First-principles data

Hf₂S₂SeTe [P3m1] | LDA (remark: doubtful: it includes the strain energy of another functional's geometry) | E_f -1.4 eV atom⁻¹